Ba2PtI2 in P-3m1, no. 164, NSP calculation | r2SCAN+rVV10 | mean atomic volume: 42.1 Å³ per atom
LuSc2ReC4 in Immm | r²SCAN | magnetic moment: 0.00 Bohr magnetons per atom
KTlSe2 in I4/mcm, no. 140 | r²SCAN | mean atomic volume: 29.6 Å³ per atom
Tl3CoO6 in Cmc21, no. 36 | r2SCAN+U | heat of formation: -0.86 eV/atom
MnCrN2 in I-42d | r2SCAN+rVV10 | D_calc: 5.13 g/cc | energy above the convex hull of competing phases: 154 meV/atom | cohesive energy per atom: 4.84 eV/atom
LiScS2 in Cm | r²SCAN | magnetic moment: 0.00 Bohr magnetons per atom
K4CuInTe4 in I222, no. 23 | r2SCAN+rVV10 | heat of formation: -0.92 eV/atom
ScAl3O6 in R3, no. 146 | r²SCAN | D_calc: 4.00 g/cc | energy above the convex hull of competing phases: 56 meV/atom | cohesive energy per atom: 6.57 eV/atom